First-principles data

Calculations on V5B6 (Cmmm) with PBEsol yield a volume of 9 Å³/atom.